{"formula": "ScBiSe2", "sg": "R-3m", "xc": "r2SCAN+rVV10", "ρ [g cm⁻³]": 6.27, "energy relative to competing phases [meV per atom]": 95, "cohesive energy [eV per atom]": 4.26, "DOS(E_F) [per eV per atom]": 0.15}
{"formula": "chalcopyrite CuBSe2", "sg": "I-42d", "xc": "r2SCAN+rVV10", "ρ [g cm⁻³]": 5.77, "energy relative to competing phases [meV per atom]": 33, "cohesive energy [eV per atom]": 4.15}
{"formula": "PdRhLaGe2", "sg": "P4/nmm", "xc": "r2SCAN meta-GGA", "ρ [g cm⁻³]": 8.58, "energy relative to competing phases [meV per atom]": 14, "cohesive energy [eV per atom]": 5.15, "DOS(E_F) [per eV per atom]": 0.58}
{"formula": "Ni3ZnC", "sg": "Pm-3m", "xc": "DFT (PBEsol)", "ρ [g cm⁻³]": 8.18, "energy relative to competing phases [meV per atom]": 104, "DOS(E_F) [per eV per atom]": 0.95}
{"formula": "Ag11Sr3", "sg": "Immm", "xc": "r2SCAN meta-GGA", "ρ [g cm⁻³]": 7.58, "energy relative to competing phases [meV per atom]": 22, "cohesive energy [eV per atom]": 2.83, "DOS(E_F) [per eV per atom]": 0.30}
{"formula": "LaScZn4", "sg": "P6/mmm", "xc": "r2SCAN meta-GGA", "ρ [g cm⁻³]": 6.12, "energy relative to competing phases [meV per atom]": -14, "cohesive energy [eV per atom]": 2.72, "DOS(E_F) [per eV per atom]": 0.61}
{"formula": "CaSr2BN3", "sg": "P4/mmm", "xc": "r2SCAN meta-GGA", "ρ [g cm⁻³]": 3.85, "energy relative to competing phases [meV per atom]": 18, "cohesive energy [eV per atom]": 4.89}
{"formula": "Ag4SiO4", "sg": "P4_2/n", "xc": "r2SCAN meta-GGA", "ρ [g cm⁻³]": 6.64, "energy relative to competing phases [meV per atom]": -9, "cohesive energy [eV per atom]": 4.16}
{"formula": "kesterite SnMgCu2Se4", "xc": "r2SCAN meta-GGA", "ρ [g cm⁻³]": 5.07, "energy relative to competing phases [meV per atom]": 21, "cohesive energy [eV per atom]": 3.47, "measured": "SnMgCu2Se4 (tetragonal, I-42m): density = 5.188 g/cm³ (polycrystal, directly measured)"}
{"formula": "Sc2Pd2Tl", "sg": "Cmmm", "xc": "r2SCAN meta-GGA", "ρ [g cm⁻³]": 8.51, "energy relative to competing phases [meV per atom]": 50, "cohesive energy [eV per atom]": 4.38, "DOS(E_F) [per eV per atom]": 0.44}
{"formula": "Sr3Mg7Ga4", "sg": "Immm", "xc": "r2SCAN meta-GGA", "ρ [g cm⁻³]": 3.34, "energy relative to competing phases [meV per atom]": 25, "cohesive energy [eV per atom]": 2.34, "DOS(E_F) [per eV per atom]": 0.54}
{"formula": "rhombohedral SmOF", "xc": "r2SCAN meta-GGA", "ρ [g cm⁻³]": 7.23, "energy relative to competing phases [meV per atom]": -50, "measured": "SmOF (phase not stated): density = 7.17 g/cm³"}